Simulation summary

When MgCd2Te3 (space group Imm2) is calculated with SCAN, the mean electron effective mass is 0.12 m_e.